## the gas-phase ion-pair formation e⁻ + CuH(vtms) → Cu(vtms)⁺ (rearranged) + H⁻ + e⁻, vtms: vinyltrimethylsilane
CCSD(T)//ωB97X-D3(BJ) results
remark: not checked against measurements
0 K thermochemical limit for the reaction: 8.25 eV

## (CH3)3CNH2* on Cl-precovered Ir(111), 6.8 Cl nm⁻², 1.03 nm² of surface per periodic cell
rev-vdW-DF2 results
Bader net charge Q_ads: 0.30 e
adsorption-induced work function change: -0.53 eV
wavenumber of the stiffest harmonic adsorbate mode: 3277 cm⁻¹

## Ge-H bond cleavage in Ge(SiH3)3-H, a SiGe cluster model, by aqueous HF with H3O⁺, explicit solvation by 3 extra waters, 1 molar etchant in preassociated form, direct channel, not via an adduct
PBE0-D3(BJ)/SMD//B3LYP-D4 results
remark: this method missed its lab check; ωB97M-V's barriers for Ge and SiGe are far above those from measured etch rates
ΔG‡ at 25 °C (maximum rise in G from the reactants or any prior minimum): 141.4 kJ/mol
log10 of the reaction rate per bond in 1/s from the Eyring equation at 25 °C with the preassociated etchant complex at 1 M: -12.0

## vacancy on the O sublattice at the 180° ferroelectric domain wall on (010) in polar orthorhombic (Pca2₁) HfO2, with the tetragonal pattern reversed and the polar layers in register, which is locally Pbca, at +1% biaxial strain across the polar axis, charge +2, defect at (0.25, 0.75, 0.25) of the non-polar parent's cell, 3-fold O site, one defect per 53 Å² of wall, wall moving with oxygen crossing the cation plane
r²SCAN on r²SCAN+rVV10 geometries results
remark: not checked against measurements; uncorrected for its images' field, which can attract the wall
ΔE‡ of the domain-wall step through the defect, easier direction: 1.014 eV
barrier to the wall stepping through the defect in the less favourable direction: 1.082 eV
overall activation energy for the domain wall to cross the defect, easier direction: 1.226 eV
overall energy barrier for the domain wall to pass the defect, harder direction: 1.226 eV

## a-In–Ga–Zn–O with cation ratio In:Ga:Zn = 4:1:1, O atom (bonded to 1 In, 1 Ga and 2 Zn; 2.82 Å from the defect) at an O vacancy with one H 3.6 Å away (charge -1; as H on metal; the missing O was bonded to 2 In, 1 Ga and 1 Zn; the metals nearest to the vacant site are Zn at 1.8 Å, In at 1.8 Å, Zn at 2.5 Å, In at 2.7 Å and In at 3.5 Å)
LAK on r²SCAN geometries results
remark: such values missed their lab check; a learned potential made the glass; it may ionize in a larger cell; metals trap two of the electrons, and in HSE06 such forms are almost never as stable as charge +1
¹⁷O NMR quadrupolar coupling parameter C_Q: 3.38 MHz

## MoP (#187), dissolved Ag, chemical potentials bounded by the elemental phases or spontaneous vacancy formation, competing compounds not considered
optB86b-vdW on r²SCAN geometries results
remark: not checked against measurements
activation energy for interstitial diffusion at equilibrium under Mo-rich conditions, referenced to the most stable site: 5.66 eV
activation energy for interstitial diffusion at equilibrium under P-rich conditions, referenced to the most stable site: 6.35 eV

## c-BP, interstitial Ag atom (Ag_{i}), chemical potentials referenced to the elemental phases
rev-vdW-DF2 with HSE06 band edges results
remark: a lower state may be missing; not checked against measurements
E_form (E_F at midgap): 7.88 eV
most stable charge state with the Fermi level at midgap: 1 e

## alpha-quartz SiO2 (#154), defect pair of substitutional S on the O site and substitutional Sn on the Si site (SO–SnSi), total magnetic moment 0 μB for q = 0 and 1 μB for q = -1
HISS results
ΔQ in the one-dimensional configuration coordinate diagram (0/-1): 6.53 amu^½ Å
maximum ionic displacement between the 0 and -1 charge states: 0.79 Å

## Ni3Al (#221), randomly placed Ni atoms on Al sites, 23% of Al sites or 5.8 defects per 100 total sites, initial magnetic moments parallel
LDA on PBEsol geometries results
remark: any ferromagnetism of this host is weak, and may not be real
N(E_F): 1.3 states/(eV atom)

## distorted form of the adsorbate-free c-TaN(100) surface, Si atom (bonded to H and 3 Cl, and to Ta of the surface) of intact adsorbed SiHCl3, θ = 0.65 nm⁻²
r²SCAN on r²SCAN+rVV10 geometries results
remark: the thin slab distorts; the surface is metastable, as it has a lower form; partly dissociated, with a bond stretched by over 18%; at best metastable, as a reacted form is lower
ground-state q_Bader(Si): 1.50 e
atoms-in-molecules (AIM) charge on Si with the core vacancy present and its charge counted: 0.74 e
Bader electrons gained by the adsorbate upon core-hole creation (overestimates the charge transfer): 1.02

## Ta-doped Zn2SnO4 (P4122), 25% Ta_Sn, 3.1×10²¹ cm⁻³, regularly spaced neutral dopants, constrained to the pristine r2SCAN cell, no SO coupling
LAK on r²SCAN geometries results
remark: not checked against measurements; the Fermi level is uncertain
ε_F − ε_c: 1.686 eV

## Si(100)-(2×1) slab with one OH at the same end of every dimer in a row and one H at the opposite end, surface Si atom (bonded to O and 2 Si, and to Cl of the adsorbate; 1.5 Å below the adsorbate-free surface's top heavy atom) beside reacted GeCl4 (split into Cl3Ge (on Si) and Cl (on Si)), θ = 0.85 nm⁻²
PBEsol ΔSCF on r²SCAN+rVV10 geometries results
remark: its lab check passed, but had no case like this; the surface is metastable, as it has a lower form; includes a rearrangement of the slab; other products may be lower
Si 2p3/2 binding energy (referenced to the vacuum level of the adsorbate-free surface, calibrated to one measured line): 105.24 eV
ΔBE(Si 2p3/2) vs. the substrate peak: 1.53 eV

## α-Ga2O3 (#167), interstitial Ni atom (Ni_{i}), charge state +2, 2 unpaired electrons, free-carrier scattering neglected, directionally averaged
PBEsol (partly with r²SCAN force constants) + T-matrix and Boltzmann transport results
remark: the same calculation in r2SCAN missed its lab check on dopants that give free carriers; the defect's scattering is probably a little low; leaves out scattering by the defect's spin or reorientation
n_defect for a 10% reduction in κ_L at room temperature: 4.3e+19 cm^-3
n_defect for a 50% reduction in κ_L at room temperature: 7.3e+20 cm^-3

## SiH2I2* → SiHI2* + H* on F-precovered, Si-terminated NbSi2(10-12) (16.3 F/nm²), 1.53 nm² of surface per periodic cell
RPBE//rev-vdW-DF2 results
remark: the surface itself rearranges; it may split as it lands; the layer has a lower arrangement that the search missed; the layer rearranges into a higher form than its reference, and a lower one may exist; may include a further rebuilding of the surface; only an estimate, as no saddle converged; the reactant is unbound in this method, so this means little
activation barrier relative to the adsorbed reactant: 2.64 eV

## diamond(100)-(2×1), with one H on each dimer atom, after adsorbing 1.0 O per nm², reaction O(g) → O(surface), simulation cell with a 1.01 nm² cross-section parallel to the surface
r²SCAN+rVV10 results
remark: this method missed its lab check on metals; a rebuilt layer, which a real surface needn't reach
average ΔE of reaction over the coverage range from zero to the present coverage: -4.59 eV

## interstitial hydrogen in amorphous indium gallium zinc oxide (In:Ga:Zn = 5:1:3), mean over 6 sites with 3 In around the hydroxyl's O, Fermi level at the conduction band minimum, against ½H2
HSE06 results
remark: a learned potential made the glass; not checked against measurements
energy required to form the defect in charge state +1: -0.93 eV

## amorphous Ga-Zn mixed oxide with a molar Ga-to-Zn ratio of 2:1, Ga atom (bonded to 4 O; 2.46 Å from the defect) at interstitial H (charge -1; as a hydroxyl; nearest metals Ga at 2.5 Å, Zn at 2.5 Å, Zn at 2.5 Å, Zn at 2.6 Å and Ga at 2.7 Å)
LAK on r²SCAN geometries results
remark: such values missed their lab check; a learned potential made the glass; metals trap two of the electrons; includes a lasting rearrangement of the glass; the sign means little, as η is near 1
nuclear quadrupole coupling constant C_Q of ⁷¹Ga: -12.1 MHz

## tetragonal SrTiO3 (#140), substitutional Tc on the Ti site (TcTi), total magnetic moment 3 μB for q = 0 and 2 μB for q = -1
DD-r²SCAN + one-dimensional multiphonon theory with HSE06 coupling results
remark: depends on the cell's size; may include a distortion of the host itself; from an extrapolated curve; such values missed their lab check badly, and real capture can be far faster
electron capture cross-section σ_n at room temperature via direct multiphonon emission, defect charge q = 0 before capture: 8.1e-15 cm²

## O vacancy with 2 La substituting for 2 neighboring Hf near the a-HfO2/a-SiO2 interface, depth in a-HfO2 = 2.7 Å, relative to interface 1
HSE06 results
remark: one site in one model; includes a wider rearrangement of the stack; involves a charge at which the stack's own anions bond to each other; this method missed its lab check
ε(+2/0) − E_VBM, a-HfO2: 1.29 eV

## SiCl4/PtSi(011) (b < a < c setting, Si-terminated) with 5.7 Cl/nm² preadsorbed, 1.58 nm² of surface per periodic cell
r²SCAN+rVV10//rev-vdW-DF2 results
remark: the same calculation in rev-vdW-DF2 missed its lab check on clean surfaces; the surface itself rearranges
binding energy to the surface (negative if bound): -0.32 eV
change in adsorption energy relative to the clean surface (positive = weaker binding): 0.12 eV

## amorphous In-Ga-Zn oxide (In:Ga:Zn = 2:1:3), O atom (bonded to 1 In, 1 Ga and 2 Zn; 3.13 Å from the defect) at an O vacancy holding two H (charge +2; as one H on metal and a hydroxyl; the missing O was bonded to 3 In and 1 Zn; nearest metals In at 2.0 Å, Zn at 2.3 Å, In at 2.4 Å, In at 2.8 Å and Zn at 2.8 Å)
r²SCAN results
remark: such values missed their lab check; a learned potential made the glass
¹⁷O NMR quadrupolar coupling parameter C_Q: 2.51 MHz
asymmetry parameter of the nuclear quadrupole interaction: 0.19

## alpha-quartz GeO2 (#152), substitutional Cd on the Ge site (CdGe)
DD-RSH-CAM results
remark: a further charge may be stable
lowest stable defect charge state: -2 e

## Al(CH3)3 adsorbed on the CH3-precovered (6.6 nm⁻²), Al/Co-terminated CoAl(110) surface, 0.91 nm² of surface per periodic cell
RPBE//rev-vdW-DF2 results
remark: the same calculation in rev-vdW-DF2 missed its lab check on clean surfaces
binding energy to the surface (negative if bound): 0.15 eV

## a-In–Ga–Zn–O with cation ratio In:Ga:Zn = 3:2:1, O atom (neighbours In at 2.04 Å (which has 5 O), In at 2.07 Å (4 O), In at 2.25 Å (4 O); 3.54 Å from the defect) at an O vacancy (charge 0; the missing O was bonded to 2 In and 1 Ga; nearest metals In at 1.8 Å, In at 2.3 Å, Ga at 2.6 Å, Ga at 3.0 Å and Ga at 3.3 Å)
LAK with a full core hole on r²SCAN geometries results
remark: such values missed their lab check; a learned potential made the glass; it may ionize in a larger cell
O K-edge onset energy relative to that of the same atom in the defect-free cell: -1.05 eV
O K-edge XANES centroid shift (same atom, with defect minus without): -0.04 eV

## ordered AlSb0.75As0.25 (#215), substitutional Br on the Sb site (BrSb), ordered alloy
DD-RSH-CAM results
remark: spin-orbit coupling matters here, and is left out
transition level (+2/0) above E_v: 0.91 eV
transition level (+2/0) below E_c: 0.56 eV

## β-Si3N4(0001) with surface densities of 6.0 nm⁻² for OH and 6.0 nm⁻² for NH, ordered monolayer of the silanetriol C7H10O3Si (O-H* + R-Si(OH)3 → O-Si(OH)2R* + H2O, R = benzyl), 2 × 10¹⁴ molecules/cm², 1 per cell
rev-vdW-DF2 results
remark: this kind of calculation missed its lab check; such changes were mostly too negative; the silanes aren't cross-linked
ΔWF upon coating (vacuum-level offset, band bending not included): -0.80 eV

## a-InGaZnO4 model prepared by cooling at 3 K/ps, In atom (bonded to 5 O; 3.87 Å from the defect) at an O vacancy holding one H (charge -1; as H on metal; the missing O was bonded to 1 In, 1 Ga and 1 Zn; nearest metals Zn at 1.7 Å, In at 2.0 Å, Ga at 2.6 Å, Ga at 3.4 Å and Ga at 3.6 Å)
HSE06 on r²SCAN geometries results
remark: such values missed their lab check, which had only other elements; a learned potential made the glass; metals trap two of the electrons, and in HSE06 such forms are almost never as stable as charge +1
quadrupole coupling constant C_Q of ¹¹⁵In: 185 MHz

## Zn at the Rh/TaN coincidence phase boundary, (111) plane of Rh against the Ta-terminated (0001) plane of WC-type TaN, 1.00 nm² of interface per solute atom, surface cell ratio 16:13, relative rotation 13.9°, residual TaN strain 1.5% / 1.5%
r²SCAN results
remark: not checked against measurements; an idealized interface, with no sites tried inside the TaN
segregation energy at the most stable site, relative to a substitutional site in bulk Rh (negative = favorable segregation): -0.15 eV

## 3C-SiC (#216), substitutional Rh on the Si site (RhSi), total magnetic moment 1 μB for q = 0 and 2 μB for q = -1
HISS results
remark: such values missed their lab check
Franck–Condon energy E_FC in final charge state 0, from the ground-state geometry of initial charge state -1: 0.33 eV
S_HR in charge state 0, from the geometry of charge state -1: 5.3
effective phonon energy ħΩ in charge state 0, along the 0/-1 configuration coordinate: 53 meV
Franck–Condon energy E_FC in final charge state -1, from the ground-state geometry of initial charge state 0: 0.34 eV
S_HR in charge state -1, from the geometry of charge state 0: 5.3
effective phonon energy ħΩ in charge state -1, along the 0/-1 configuration coordinate: 57 meV

## TaB2 (P6/mmm), Sn on B's site
optB86b-vdW on r²SCAN geometries results
remark: not checked against measurements
solution energy of Sn relative to bulk Sn and bulk B: 9.06 eV

## reaction 19/16 Mo5Si3(s) + MoF5(g) → 37/16 Mo3Si(s) + 5/4 SiF4(g)
r²SCAN+rVV10//rev-vdW-DF2 results
remark: this method missed its lab check, putting depositions too far uphill
electronic contribution to the reaction energy: -5.09 eV
reaction free energy at 200 °C with each gas at 1 bar: -4.94 eV
reaction free energy at 300 °C with each gas at 1 bar: -4.91 eV
reaction free energy at 400 °C with each gas at 1 bar: -4.89 eV

## polar orthorhombic ZrO2 (space group 29) with cation-site Lu at 6.25% and compensating O vacancies on 1.56% of the O sublattice, film orientation (001), biaxial strain 0%, one Zr30Lu2O63 SQS, switching path: uniform, polar ↔ spacer layer swap
GGA-PBEsol results
remark: not checked against measurements
ferroelectric switching barrier: 35.3 meV per formula unit
E_reversed − E_initial (dopants fixed in place): 14.3 meV per formula unit
P_s = ΔP/2 along the c axis: 49.2 μC cm⁻²